EV93 gives Sr₆SeTe₅ (space group C2/m) a m_h* (harmonic average over directions) of 0.428 m₀.

DFT-r2SCAN predicts that a neutral aluminum vacancy defect (Vac_Al) in Y₆Al₂N (space group Fm3̄m) (36-atom cell) has a density of states within about 0.4 eV of the Fermi energy of 0.831 states/eV per atom.

rev-vdW-DF2 gives a nanosheet of MoSeTe (space group P6₃mc) (1 layer) (remark: doubtful) an average electron effective mass of 0.64 m₀.

MACE-MPA-0 (machine-learned potential) predicts that FeTi₂Si₂(100) surface (space group P4/mbm) (12.0 Å film) has a specific surface energy of 2.5 J/m2.

DFT-HSE06 gives La₂CuAl₆Si₄(101̄1) surface (space group R3̄m) (3.6 Å film) a computed band gap of 0.0 eV.

MGGAC gives a nanosheet of WSTe (space group R3m) (4 layers) (remark: doubtful) a VBM depth below vacuum of 3.9 eV.

DFT-r2SCAN gives La substituting for Ba in BaCu4O4 (space group P4/nbm) (1 in 4) a unit-cell edge length a of 6.300 Å, a lattice constant c of 6.451 Å, a ⟨d_NN⟩ (dopant site, 8-fold coordination) of 2.551 Å and a ΔV/V (per-atom volumes) of -3.942 %.

DFT-r2SCAN predicts that a nitrogen-on-oxygen substitution (N_O) (site 2 of 6) in MoW₂O₈ (space group Amm2) (12.5% N) has a density of states within about 0.4 eV of the Fermi energy of 0.128 states/eV per atom.

r²SCAN+rVV10 gives a germanium-on-tin substitution (Ge_Sn) in stannite-type Cu₂CoSnSe₄ (1 in 4) a substitution energy E_sub of 0.4 eV.

DFT-PBEsol predicts that V₃Cr₂(001) surface (space group I4/mmm) (14.5 Å film) has a computed band gap of 0.0 eV.

PET-MAD-S 1.6 (machine-learned potential) gives Sc₄Sb₂PS (space group Cmmm) an E_form of -1.4 eV per atom.

r²SCAN+SOC gives Zr₄NiZn₃ (space group P4/mmm) a density of states within about 0.4 eV of the Fermi energy of 0.739 states/eV per atom.

OFR2 predicts that a (0001) slab of Pt₂In₃ (about 11 Å thick, with Ga for the outermost In) has a computed band gap of 0.0 eV.

SevenNet-l3i5 (machine-learned potential) predicts that In₆AlAs₆Sb (space group R3m) has a G_H of 20.61 GPa, a Hill-averaged Young's modulus of 54.18 GPa, an elastic constant C11 of 78.12 GPa, an elastic constant C12 of 35.19 GPa, an elastic constant C13 of 31.65 GPa and an elastic constant C33 of 84.55 GPa.

DFT-HSE06 predicts that a neutral platinum-on-magnesium antisite (Pt_Mg) (4-fold site) in Mg₆RhPt (space group C2/m) (32-atom cell, from the pure elements) (remark: doubtful: it includes the strain energy of another functional's geometry) has an energy of formation of -0.7 eV.

AM05 predicts that Li6AgPdGa4Al6 (space group P-62m) (remark: doubtful: it includes the strain energy of another functional's geometry) has an E_form of -0.3 eV per atom.